{"formula": "PdAg", "sg": "No. 187", "xc": "PBEsol", "B_0 [GPa]": 159}
{"formula": "Ti5Cu3", "sg": "P-4m2", "xc": "PET-OMat-S (machine-learned potential)", "B_0 [GPa]": 119}